First-principles data

otherwise H-covered Si(110), reaction SiHCl3(g) → SiCl3* + H* (dissociative adsorption) at two bonded surface atoms (bare Si and bare Si), 1.25 nm² cell by r²SCAN+rVV10 => ZPE(TS) − ZPE(adsorbed state) -0.01 eV, change in the transition-state energy on including ZPE, versus separated reactants -0.01 eV, ZPE(adsorbed state before reaction) − ZPE(separated reactants) 0.01 eV, change in zero-point energy from the separated reactants to the product 0.03 eV
α-cristobalite SiO2(101) with 4.9 single silanols per nm², reaction O-H* + SiMe3Cl → O-SiMe3* + HCl (first ligand exchange), 1.63 nm² cell by r²SCAN+rVV10 => ZPE(TS) − ZPE(adsorbed state) 0.01 eV, change in the transition-state energy on including ZPE, versus separated reactants 0.03 eV, ZPE(adsorbed state before reaction) − ZPE(separated reactants) 0.02 eV, zero-point energy correction to the reaction energy from the separated reactants to the separated products -0.11 eV
otherwise clean silicon (001) surface with 2×1 periodicity and a single germanium atom immediately below the reaction site, reaction SiH2* → SiH* + H* (decomposition of an adsorbed fragment; the group's H moves to a surface Si atom that is two bonds from its site) bridging the two atoms of one dimer (Si and Si), periodic surface cell, 2.36 nm² by r²SCAN+rVV10 => zero-point vibrational energy correction to the barrier height -0.10 eV
otherwise clean Ge(001)-2×1 with its in-plane lattice constant strained by +1.5%, reaction Cl* + H* → HCl(g) (recombinative desorption) at neighbouring atoms of two dimers in one row (Ge-Cl and Ge-H), periodic surface cell, 2.64 nm² by r²SCAN+rVV10 => zero-point vibrational energy correction to the barrier height -0.07 eV, ΔZPE of reaction (to separated products) -0.05 eV